Simulation summary

B–O bond cleavage in B(OH)₂-OSi(OH)₃ (a borosilicate glass cluster model) by H₃PO₄ in aqueous solution, associative attack at 1 molar etchant, with 3 more water molecules included explicitly by ωB97M-V/C-PCM//B3LYP-D4 (remark: this method missed its lab check) => activation free energy at 25 °C (largest rise from the reactants or any earlier minimum) 47.0 kJ/mol, decadic logarithm of the Eyring–Polanyi rate per bond in s⁻¹ at 25 °C with etchant at 1 mol dm⁻³ 4.6
aqueous cleavage of the B-N bond of B(NH2)(OH)-NHB(NH2)2 (a cluster model of boron nitride) by HF with H3O⁺, extra explicit H2O: 3, etchant: 1 mol/L, preassociated, mechanism: associative by ωB97M-V/C-PCM//B3LYP-D4 (remark: this method missed its lab check; probably overstates the barrier, as another protonated group would leave first; rough, as its top isn't a saddle) => activation free energy at 25 °C (largest rise from the reactants or any earlier minimum) 75.6 kJ/mol, log10 k (Eyring, per bond, k in s⁻¹, 25 °C, 1 M preassociated etchant) -0.5
HF₂⁻-induced Si–Si bond breaking in water at a SiHF-Si edge position of the H-passivated Si10 cage mimicking Si(100), 3 additional explicit water molecules, 1 M etchant, associative pathway, not the lowest path found by ωB97M-V/SMD//B3LYP-D4 (remark: this method missed its lab check; rough, as a constrained structure stands in for a saddle) => activation free energy at 25 °C (largest rise from the reactants or any earlier minimum) 70.1 kJ/mol
wet-etch reaction in which aqueous NH₂O⁻ breaks the Si-Si bond of silicon modeled as a SiH₂(SiH₃)-SiH₃ cluster, associative attack at 1 molar etchant, with 3 more water molecules included explicitly by PBE0-D3(BJ)/SMD//B3LYP-D4 (remark: this method missed its lab check) => activation free energy at 25 °C (largest rise from the reactants or any earlier minimum) 73.4 kJ/mol, decadic logarithm of the Eyring–Polanyi rate per bond in s⁻¹ at 25 °C with etchant at 1 mol dm⁻³ -0.1